Computed values

Crystal  System  Functional  Remark  Result
Pca2₁ ZrO2 with 6.25% Si on the cation sites  σ = 0, Zr30Si2O64 SQS (one configuration), homogeneous P reversal through Pbcm, O anions traversing the metal planes  DFT-r2SCAN  the same calculation in r2SCAN+rVV10 missed its lab check; real films switch at far lower fields  intrinsic switching field from the maximum slope of the energy path, forward 19.4 MV/cm; intrinsic E_c from the steepest slope of the path (backward) 19.4 MV/cm
Cl-terminated Si0.5Ge0.5(100)-(2×1) surface with one Cl per dimer atom  etch step Cl2(g) → Cl (held as an anion, near the surface but with no covalent bond to it) + Cl (on the site's own Si and its neighbour Ge), with the surface's Si-Ge parted (the first reaction of Cl2 near the Si-Si back bond of (*Ge)(*GeCl)(*Si)SiCl), cell area 1.22 nm²  r²SCAN+rVV10  one random arrangement of the alloy  zero-point correction to the activation barrier from the adsorbed state -0.01 eV; ΔZPE‡ (separated reactants → TS) 0.00 eV; zero-point correction to the adsorption energy before reaction 0.01 eV; zero-point vibrational energy correction to the reaction energy, separated reactants to product 0.03 eV
removal of NH2 from gaseous HfF3(NH2) to leave HfF3  -  ωB97M-V//ωB97X-D3(BJ)  not checked against measurements  BDE at 0 K 4.67 eV
substitutional nitrogen impurity (N_O) in an amorphous oxide of Ga and Zn in the atomic ratio 1:2  O site originally coordinated by two Ga at 1.86 and 1.87 Å and one Zn at 2.00 Å  DFT-HSE06  a learned potential made the glass; not checked against measurements, and a related check on crystals missed; the RPA puts such levels lower in energy; one site in one model  (-1/+1) charge transition level below the CBM 1.20 eV
substitutional Nb on one Si site 4.4 Å below the Si-terminated (112) surface of tetragonal MoSi2  -  rev-vdW-DF2  -  Nb height above the topmost atoms of the clean surface -3.77 Å; off-site displacement of Nb 0.59 Å; distance from the niobium atom to its nearest molybdenum neighbor 2.52 Å; distance from the niobium atom to its nearest silicon neighbor 2.65 Å; net Bader charge of Nb 0.82 e; maximum displacement of the host atoms 0.56 Å
the gas-phase dissociative electron attachment e⁻ + Fe(CO)3(NH3) → Fe(CO)2(NH3)⁻ + CO  -  r²SCAN-D4//ωB97X-D3(BJ)  not checked against measurements; a ground state's spin is unsure  thermodynamic threshold energy at 0 K 1.33 eV
regular Si-N bond near the interface of Si3N4 on the polar faces of GaN  1.1 Å into the amorphous Si3N4 from interface 2, the N face, (000-1), of GaN against Si3N4, total charge 0, reaction: Si-N + HF → Si-F + H-N  r²SCAN+rVV10 + transition-state theory with a kT/h prefactor  one path at one site in one model; the bonds that change differ from those named; may include a change elsewhere in the stack; not checked against measurements  lg(k_f/s⁻¹), ZPE-corrected, at 125 °C -24.5; lg(k_f/s⁻¹), ZPE-corrected, at 400 °C -9.0; log10 of the ZPE-corrected reverse rate constant in s⁻¹ at 125 °C -27.4; log10 of the ZPE-corrected reverse rate constant in s⁻¹ at 400 °C -10.7
Si–N bond cleavage by aqueous HF2⁻ in the silicon nitride cluster model Si(NHSiH3)2(NH2)-NHSiH3  microsolvated by 3 extra waters, 1 mol/L etchant, associative route  B3LYP-D4/C-PCM  this method missed its lab check; probably overstates the barrier, as another protonated group would leave first; ωB97M-V's Si-N barriers are far below those from measured etch rates  Gibbs free energy increase at 25 °C between the two points that define the ωB97M-V barrier 63.3 kJ mol⁻¹
[1-210] symmetric tilt grain boundary with (30-34) boundary plane in hcp Ti  -  DFT-PBEsol  not checked against measurements  separation work 3.67 J/m²
single Zr atom on freestanding 1T-PtSe2 monolayer with one Se vacancy in the top Se layer  -  r²SCAN+rVV10  this method missed its lab check; may not be converged  saddle-point energy for passing through, measured from the free-atom limit -3.91 eV; ΔE_TS for passing through the sheet (ref. bulk Zr) 2.05 eV; transition-state energy for passing through the sheet, relative to an adatom on the pristine sheet -0.31 eV
amorphous mixed oxide of indium, gallium and zinc in the atomic proportions 4:2:3  O atom (bonded to 1 In, 1 Ga and 2 Zn; 2.47 Å from the defect) at an O vacancy holding two H (charge 0; as two H on metals; the missing O was bonded to 3 In and 1 Zn; nearest metals Zn at 2.1 Å, In at 2.2 Å, In at 2.3 Å, In at 2.5 Å and Zn at 3.1 Å)  LAK on r²SCAN geometries  such values missed their lab check; a learned potential made the glass  electric quadrupole coupling constant C_Q of the O-17 nucleus -2.03 MHz
m-zirconia  interstitial indium diffusion, path: the lowest for long-range travel within one plane, charge +1  DFT-HSE06  a rival form or path lies close; not checked against measurements  activation volume for migration (positive when the barrier increases with pressure) 3.9 Å^3; rate of change of the diffusion barrier with equibiaxial tensile strain in the (001) plane 75 meV/%; change in migration barrier per unit tensile strain, uniaxial stress along [100] 55 meV/%
a-InGaZnO4  Ga atom (bonded to 4 O; 3.91 Å from the defect) at interstitial H (charge -1; as a hydroxyl; nearest metals Ga at 2.4 Å, Ga at 2.4 Å, Zn at 2.6 Å, Zn at 3.1 Å and Zn at 3.1 Å)  DFT-r2SCAN  not checked against measurements; a learned potential made the glass; metals trap two of the electrons, and in HSE06 such forms are almost never as stable as charge +1; includes a lasting rearrangement of the glass; without the cell's charged background, about 0.2 eV higher per unit of positive charge; with the core hole its sign may differ  initial-state ΔBE(Ga 1s) vs. the Ga mean in the defect-free film 0.39 eV; defect-induced initial-state shift in the Ga 1s binding energy of the same atom 0.01 eV
reaction of HF2⁻(aq) with the low-k SiOCH model cluster Si(CH3)2(OH)-OH that cleaves the Si–O bond  microsolvated by 3 extra waters, 1 mol/L etchant, associative route  PBE0-D3(BJ)/SMD//B3LYP-D4  this method missed its lab check  ΔG‡ at 25 °C (maximum rise in G from the reactants or any prior minimum) 70.3 kJ mol⁻¹; lg(k/s⁻¹) per bond from Eyring theory at 25 °C and c(etchant) = 1 mol/L 0.5
Au adatom on a free-standing 1T-HfSe2 monolayer with a nearest-neighbour Se divacancy across the layer, one vacancy in the top and one in the bottom face  at the relaxed adatom position  r²SCAN+rVV10  the spin state depends on the k-mesh  atomic moment of gold by Hirshfeld analysis 0.02 μ_B; total spin moment M_tot 1 μ_B
Mo (110), bare  reaction MoO2(acac)2 → C10H13MoO6* + H* (by C-H scission; MoO2(acac)2 = bis(acetylacetonato)dioxomolybdenum) at a full inhibitor layer of bis(dimethylamino)dimethylsilane (bound by SiMe2(NMe2)2 → SiC6H17N2* + ½ H2; 2.0 per nm²), supercell area of 1.54 nm²  rev-vdW-DF2//r²SCAN+rVV10  not checked against measurements; the adsorbed precursor is ionized, so this holds only at about one per cell; the inhibitors move aside, over an unknown barrier  reaction barrier from the adsorbed state 1.02 eV